Task: estimate the PBEsol result for Cs2CdSbH (space group P21/m).
Answer: bulk modulus K 14 GPa

Q: What does SOGGA give for orthorhombic HgSe (space group Cmc2_1, orthorhombic)?
A: The bulk modulus K is 53 GPa.
As measured, HgSe (zincblende, F-43m) has a bulk modulus of 50 GPa.